DFT results

Ni2PdPt (#10) by EAM (force field) -> lowest Γ-point phonon frequency excluding acoustic modes (imaginary reported as negative) 72.73 cm^-1
hafnium ditelluride (HfTe2) (#164), biaxial ε_∥ = +2%, (0001) plane by rev-vdW-DF2 -> lowest Γ-point phonon frequency excluding acoustic modes (imaginary reported as negative) 85.42 cm^-1
AgBiF4 (#166) by DFT-LDA -> lowest Γ-point phonon frequency excluding acoustic modes (imaginary reported as negative) 45.51 cm^-1, direction-averaged optical dielectric constant 3.551, orientationally averaged refractive index in the long-wavelength limit 1.885, n_e − n_o 0.070
Ga4MgO8Zn (#216) by SevenNet-0 (machine-learned potential) -> lowest Γ-point phonon frequency excluding acoustic modes (imaginary reported as negative) 115.7 cm^-1
CoFe2Ni (#123) by DFT (PBE) -> lowest Γ-point phonon frequency excluding acoustic modes (imaginary reported as negative) 173.3 cm^-1
NbO4Zr (#115) by MACE-MPA-0 (machine-learned potential) -> lowest Γ-point phonon frequency excluding acoustic modes (imaginary reported as negative) 39.56 cm^-1
BaCaHf2O6 (#6) by MACE-MPA-0 (machine-learned potential) (remark: doubtful) -> lowest Γ-point phonon frequency excluding acoustic modes (imaginary reported as negative) 67.60 cm^-1
EuGeN2 (P3m1) by SevenNet-l3i5 (machine-learned potential) (remark: doubtful: it relaxed to a cell whose proportions differ from the given one's by over 8%) -> lowest Γ-point phonon frequency excluding acoustic modes (imaginary reported as negative) 80.56 cm^-1
SeTeZn2 (#156) by PBEsol+D3 -> lowest Γ-point phonon frequency excluding acoustic modes (imaginary reported as negative) 39.72 cm^-1
beta-tin(IV) nitride (#176) by DFT (PBEsol) -> lowest Γ-point phonon frequency excluding acoustic modes (imaginary reported as negative) 35.21 cm^-1
LiAsSe2 (C2/m), started as C2/m by PBE+D3 -> lowest Γ-point phonon frequency excluding acoustic modes (imaginary reported as negative) 74.05 cm^-1
C2HfTi (#123) by DFT (PBEsol) -> lowest Γ-point phonon frequency excluding acoustic modes (imaginary reported as negative) 226.9 cm^-1
TiMoN2 (P3m1) by SevenNet-l3i5 (machine-learned potential) -> lowest Γ-point phonon frequency excluding acoustic modes (imaginary reported as negative) 85.59 cm^-1
SnSiO4 (Imm2) by rigid-ion Morse (force field) -> lowest Γ-point phonon frequency excluding acoustic modes (imaginary reported as negative) 29.54 cm^-1
BaAg2Al (R-3m) by PET-OMat-S (machine-learned potential) -> lowest Γ-point phonon frequency excluding acoustic modes (imaginary reported as negative) 55.23 cm^-1
LiAsF6 (R-3) by DFT (PBEsol) -> lowest Γ-point phonon frequency excluding acoustic modes (imaginary reported as negative) 83.18 cm^-1, direction-averaged optical dielectric constant 2.059, orientationally averaged refractive index in the long-wavelength limit 1.435, n_e − n_o 0.002
InN2Y (#166) by DFT (PBE) -> lowest Γ-point phonon frequency excluding acoustic modes (imaginary reported as negative) 76.82 cm^-1
GeSi2Sn (#156), biaxial ε_∥ = -3%, (0001) plane by PET-OMAD-S (machine-learned potential) -> lowest Γ-point phonon frequency excluding acoustic modes (imaginary reported as negative) 51.10 cm^-1
2H-tungsten diselenide, under 6 GPa pressure by optB88-vdW -> lowest Γ-point phonon frequency excluding acoustic modes (imaginary reported as negative) 37.85 cm^-1
theta-aluminium oxide, biaxial ε_∥ = +3%, (001) plane by rigid-ion Morse (force field) -> lowest Γ-point phonon frequency excluding acoustic modes (imaginary reported as negative) 182.0 cm^-1
Ge2O8SiSn (#10), biaxial ε_∥ = +0.5%, (001) plane by DFT (PBEsol) -> lowest Γ-point phonon frequency excluding acoustic modes (imaginary reported as negative) 142.5 cm^-1, direction-averaged optical dielectric constant 4.285, orientationally averaged refractive index in the long-wavelength limit 2.070
CoNiPd2 (#187) by SevenNet-0 (machine-learned potential) -> lowest Γ-point phonon frequency excluding acoustic modes (imaginary reported as negative) 57.35 cm^-1
Cd2Bi2Te5 (P-3m1) by DFT-LDA -> lowest Γ-point phonon frequency excluding acoustic modes (imaginary reported as negative) 21.27 cm^-1
hexagonal lanthanum(III) oxide (#164), shear strain of +4.5% between the [1-100] and [11-20] directions by DFT (PBEsol) -> lowest Γ-point phonon frequency excluding acoustic modes (imaginary reported as negative) 103.3 cm^-1